1. La2Sc2BiSb(100) (space group I4mm), 4.5 Å thick: vdW-DF3-opt2 (remark: doubtful: it includes the strain energy of another functional's geometry) surface energy γ 1.11 J/m2
2. FrRhF6(11-20) (space group R-3), 8.0 Å thick: r2SCAN meta-GGA surface energy γ 0.09 J/m2
3. FeCoSi(10-10) (space group P-62m), 10.1 Å thick: HSE06 hybrid DFT (remark: doubtful: it includes the strain energy of another functional's geometry) surface energy γ 2.41 J/m2
4. RuIr3(10-11) (space group P6_3/mmc), 9.6 Å thick: DFT-LDA (remark: doubtful: it includes the strain energy of another functional's geometry) surface energy γ 3.33 J/m2
5. La2AgSi(010) (space group P2_1/m), 6.6 Å thick: PET-MAD-S 1.6 (machine-learned potential) surface energy γ 0.99 J/m2
6. CaSc4Pd5(110) (space group P4/mmm), 7.0 Å thick: r2SCAN+D3(BJ)-ATM surface energy γ 1.37 J/m2
7. Zr4Al(001) (space group I4/m), 6.4 Å thick: optB88-vdW (remark: doubtful: it includes the strain energy of another functional's geometry) surface energy γ 1.72 J/m2
8. AgGaSTe(010) (space group Cc), 12.7 Å thick: HSE06 hybrid DFT surface energy γ 0.27 J/m2
9. Sc4Rh2AuCu (space group R-3m), (10-10) surface, 6.6 Å film: DFT (PBEsol) surface energy γ 1.62 J/m2
10. RbNa2AuO2(010) (space group Pnnm), 10.1 Å thick: r2SCAN meta-GGA surface energy γ 0.50 J/m2
11. Ag2HgSnS3Te(010) (space group Cm), 12.3 Å thick: DFT (PBEsol) surface energy γ 0.31 J/m2
12. TiNb (space group P4/mmm), (110) surface, 12.1 Å film: HSE06 hybrid DFT (remark: doubtful: it includes the strain energy of another functional's geometry) surface energy γ 2.21 J/m2
13. CsTlCu2Cl4 (space group I222), (100) surface, 11.1 Å film: DFT-LDA (remark: doubtful: it includes the strain energy of another functional's geometry) surface energy γ 0.16 J/m2
14. CaCuSn(10-10) (space group P-62m), 6.4 Å thick: vdW-DF3-opt2 (remark: doubtful: it includes the strain energy of another functional's geometry) surface energy γ 1.02 J/m2
15. CoPdSi4(11-20) (space group R-3m), 5.8 Å thick: MACE-MPA-0 (machine-learned potential) (remark: doubtful: the cell's symmetry or starting geometry may have kept it from a lower structure) surface energy γ 1.30 J/m2
16. Pt3In(0001) (space group P6_3/mmc), 9.2 Å thick: WC (remark: doubtful: it includes the strain energy of another functional's geometry) surface energy γ 1.62 J/m2
17. AgSn2Bi(001) (space group Cmcm), 12.8 Å thick: PET-OMat-S (machine-learned potential) surface energy γ 0.41 J/m2
18. Ti2Ni2Al (space group P4/mbm), (100) surface, 10.1 Å film: PET-OMat-S (machine-learned potential) surface energy γ 2.18 J/m2
19. La2YNi(100) (space group Pnma), 10.4 Å thick: r2SCAN meta-GGA (remark: doubtful: it includes the strain energy of another functional's geometry) surface energy γ 1.08 J/m2
20. Ir2Ni5Ga (space group Fmmm), (110) surface, 4.2 Å film: HSE12s (remark: doubtful: it includes the strain energy of another functional's geometry) surface energy γ 0.11 J/m2
21. LaPdAg2In4(10-10) (space group R-3m), 5.4 Å thick: r2SCAN meta-GGA surface energy γ 0.77 J/m2
22. Sr3YZn4(110) (space group P4/mmm), 7.9 Å thick: vdW-DF-C09 (remark: doubtful: it includes the strain energy of another functional's geometry) surface energy γ 1.08 J/m2
23. Hf2MnRh(110) (space group P4/mmm), 8.9 Å thick: optB88-vdW (remark: doubtful: it includes the strain energy of another functional's geometry) surface energy γ 2.40 J/m2
24. Cd4HgSe2Te3 (space group R3m), (010) surface, 9.0 Å film: r2SCAN+D3(BJ) (remark: doubtful: it includes the strain energy of another functional's geometry) surface energy γ 0.35 J/m2